{"compound": "MnAl2TiO6", "space_group": "R3, rhombohedral", "system": "for T = 600 K", "method": "r2SCAN+U", "phonon thermal conductivity in the a direction inside one 100 nm grain [W/(m·K)]": 3.9, "lattice thermal conductivity along the b axis within a single 100 nm grain [W/(m·K)]": 3.9, "lattice contribution to the thermal conductivity along c within one grain of size 100 nm [W/(m·K)]": 3.7}
{"compound": "strontium thioindate (SrIn2S4)", "space_group": "Cccm, orthorhombic", "system": "for T = 600 K", "method": "r2SCAN+rVV10", "phonon thermal conductivity in the a direction inside one 100 nm grain [W/(m·K)]": 1.6, "lattice thermal conductivity along the b axis within a single 100 nm grain [W/(m·K)]": 0.79, "lattice contribution to the thermal conductivity along c within one grain of size 100 nm [W/(m·K)]": 0.85}
{"compound": "HfV2F8", "space_group": "C2/m, monoclinic", "system": "for T = 600 K", "method": "r2SCAN+U", "phonon thermal conductivity in the a direction inside one 100 nm grain [W/(m·K)]": 1.7, "lattice thermal conductivity along the b axis within a single 100 nm grain [W/(m·K)]": 2.6, "lattice contribution to the thermal conductivity along c within one grain of size 100 nm [W/(m·K)]": 2.3}
{"compound": "MgHfN2", "space_group": "I4_1/amd, tetragonal", "system": "for T = 300 K", "method": "DFT (r2SCAN)", "phonon thermal conductivity in the a direction inside one 100 nm grain [W/(m·K)]": 6.4, "lattice thermal conductivity along the b axis within a single 100 nm grain [W/(m·K)]": 6.4, "lattice contribution to the thermal conductivity along c within one grain of size 100 nm [W/(m·K)]": 5.4}